{"compound": "monoclinic hafnium oxide", "space_group": "P2_1/c, monoclinic", "system": "Lu–In defect pair (Lu_Hf–In_Hf)", "method": "HSE06", "remark": "the host may rearrange around In_Hf–Lu_Hf(0); the host may rearrange around In_Hf(+1)", "binding energy Eb (positive = bound) for Fermi level at the host's own trapped hole's level [eV]": 0.94}
{"compound": "theta-alumina", "system": "vacancy–vacancy defect pair (Vac_O–Vac_Al)", "method": "HSE06", "binding energy Eb (positive = bound) for neutral pair from neutral constituents [eV]": 7.29}
{"compound": "hafnon (hafnium silicate)", "system": "H–vacancy defect pair (H_i–Vac_Si)", "method": "HSE06", "remark": "the host may rearrange around v_Si–H_i(0); v_Si can rearrange into a lower defect", "binding energy Eb (positive = bound) for Vac_Si^{-1} + H_i^{+1} → (Vac_Si-H_i)^{0} [eV]": 2.76}
{"compound": "3C-silicon carbide", "system": "vacancy–B defect pair (Vac_Si–B_Si)", "method": "r2SCAN", "remark": "B_Si–v_Si can rearrange into a lower defect; v_Si can rearrange into a lower defect", "binding energy Eb (positive = bound) for B_Si^{-1} + Vac_Si^{0} → (B_Si-Vac_Si)^{-1} [eV]": 0.20, "binding energy Eb (positive = bound) for B_Si^{-1} + Vac_Si^{-1} → (B_Si-Vac_Si)^{-2} [eV]": -0.27}